Simulation summary

## α-quartz SiO2(0001) slab at a geminal hydroxyl coverage of 9.7 OH/nm², etch step (*O)Si(OH)3 + H2O(g) → *OH + Si(OH)4(g) (H2O breaking the last Si-O back bond; once the site has reacted with 1 H2O), 1.44 nm² cell
RPBE//r2SCAN+rVV10 results
remark: not checked against measurements; a better way to the gas may need less
desorption energy of the gas-phase product: 0.38 eV